Computed values

Calculations on orthorhombic LiYCu2Ga2 (No. 65) with r²SCAN yield a formation energy of -0.4 eV/atom.

Calculations on double perovskite Sr2ZnTeO6 (No. 87) with HSE06 yield a magnetic moment of 0.0 μB/atom.

With r²SCAN, we obtain for tetragonal LiAu2Ga (No. 123) a density of 12.32 g/cm³, an energy above competing phases of 84 meV/atom, a cohesive energy of 3.15 eV/atom and a states at Fermi level of 0.29 per eV per atom.

With r²SCAN, averaged at 300 K, we obtain for orthorhombic In4S3 (No. 58) a mean hole mass of 0.40 mₑ.

Calculations on BiRhTe (P213) with r²SCAN yield a magnetic moment of 0.0 μB/atom.

With r²SCAN+rVV10, we obtain for orthorhombic Pb2BiAuTe2S3 (No. 59) a magnetic moment of 0.0 μB/atom.

With r²SCAN+rVV10, we obtain for rhombohedral LiVWO6 (No. 146) an energy above competing phases of 23 meV/atom.

With r²SCAN, we obtain for hexagonal YAuC (No. 194) a density of 9.98 g/cm³ and a states at Fermi level of 0.28 per eV per atom.

With r²SCAN+rVV10, we obtain for hexagonal KSnN (No. 186) a volume of 20 Å³/atom.

With r²SCAN, we obtain for cubic Pt3Pb7 (No. 229) a volume of 25 Å³/atom.

With PBEsol, we obtain for BaUO2Br6 (P1) a formation energy of -1.7 eV/atom.

With r²SCAN, we obtain for trigonal Y4BCF4 (No. 164) a spin polarisation of the current, negative for the minority spin of 0.0 %, a lowest plasma frequency of any direction of 0.04 eV, a highest plasma frequency of any direction of 3.20 eV, a resistivity times mean free path of 35.4 10⁻¹⁶ Ω m², a resistivity times mean free path, along the best axis of 23.6 10⁻¹⁶ Ω m² and a root-mean-square Fermi velocity of 4.91 10⁵ m/s.

With r²SCAN+rVV10, we obtain for hexagonal RbTaS3 (No. 186) an electron effective mass of 1.05 m_e.

With r²SCAN, we obtain for YF3 (Pm-3m) a formation energy of -4.4 eV/atom. Experiment gives YF3 (Pnma) a formation enthalpy of -1718.8 kJ/mol (298 K).

With r²SCAN, we obtain for orthorhombic Zr6OsPb2 (No. 63) a density of 9.40 g/cm³, an energy above competing phases of 68 meV/atom, a cohesive energy of 5.62 eV/atom and a states at Fermi level of 0.70 per eV per atom.

With r²SCAN, we obtain for rhombohedral Ba3UO6 (No. 148) a magnetic moment of 0.0 μB/atom.